Calculated properties

dissociation of adsorbed SiBrCl2 into SiCl2* and Br* on Si-terminated Mo5Si3(110) by rev-vdW-DF2 (remark: this method missed its lab check) -> reaction barrier measured from the adsorbed reactant 0.19 eV